Computed values

Task: estimate the Boltzmann equation in PET-MAD, on a structure that the potential relaxed and DFT didn't result for orthorhombic ZrWRe2N6 in #63 (temperature: 300).
Answer: average lattice thermal conductivity without isotope scattering at 300 K from the Boltzmann transport equation with a machine-learned interatomic potential 23.27 W/(m K), coherence fraction κ_C/κ_L at 300 K (MLIP, BTE) 0.75 %, relative weight of the four-phonon channel in the scattering of phonons that carry heat, from MLIP-based Boltzmann transport at 300 K 5.7 % and mean free path above which phonons carry half of the heat at 300 K (Boltzmann transport, machine-learned potential) 54.8 nm

Q: What does Boltzmann equation in PET-MAD, on a structure that the potential relaxed and DFT didn't give for PbHfSe3 in Pnma (temperature: 300)?
A: The average lattice thermal conductivity without isotope scattering at 300 K from the Boltzmann transport equation with a machine-learned interatomic potential is 0.88 W/(m K), the mean relative phonon linewidth at 300 K (BTE, machine-learning potential) is 3.82 %, the coherence fraction κ_C/κ_L at 300 K (MLIP, BTE) is 12.05 %, the relative weight of the four-phonon channel in the scattering of phonons that carry heat, from MLIP-based Boltzmann transport at 300 K is 14.4 % and the mean free path above which phonons carry half of the heat at 300 K (Boltzmann transport, machine-learned potential) is 9.8 nm.